First-principles data

- rutile GeO2 (space group P42/mnm), Si on Ge's site next to a vacancy of Ge, in its lowest form at each charge: HSE06 hybrid DFT (remark: the supercell may bias an open shell's anisotropy; not checked against measurements) formation energy relative to the unstrained crystal at -1.5% hydrostatic volume strain, charge -3, Fermi energy at the valence band edge 83 meV, formation energy relative to the unstrained crystal at +1.5% hydrostatic volume strain, charge -3, Fermi energy at the valence band edge -101 meV, formation energy at -2% (001) biaxial strain relative to the unstrained crystal, charge state -3, Fermi level at the valence band maximum 322 meV, formation energy at +2% (001) biaxial strain relative to the unstrained crystal, charge state -3, Fermi level at the valence band maximum -396 meV, formation energy at -1% strain under [100] uniaxial stress relative to the unstrained crystal, charge state -3, energetically most favourable orientation, Fermi level at the valence band maximum 56 meV, formation energy at +1% strain under [100] uniaxial stress relative to the unstrained crystal, charge state -3, energetically most favourable orientation, Fermi level at the valence band maximum -43 meV
- ordered Hf0.5Zr0.5O2 (space group Pc), Ti_Hf, an ordered alloy, in its lowest form at each charge: HSE06 hybrid DFT (remark: the supercell may bias an open shell's anisotropy; not checked against measurements) formation energy relative to the unstrained crystal at -1.5% hydrostatic volume strain, charge -2, Fermi energy at the valence band edge 80 meV, formation energy relative to the unstrained crystal at +1.5% hydrostatic volume strain, charge -2, Fermi energy at the valence band edge -72 meV, formation energy at -2% (001) biaxial strain relative to the unstrained crystal, charge state -2, Fermi level at the valence band maximum 52 meV, formation energy at +2% (001) biaxial strain relative to the unstrained crystal, charge state -2, Fermi level at the valence band maximum -80 meV, strain-induced shift in formation energy for charge state q = -2 with EF at the valence band maximum, uniaxial stress along [100], ε = -1% -41 meV, strain-induced shift in formation energy for charge state q = -2 with EF at the valence band maximum, uniaxial stress along [100], ε = +1% 35 meV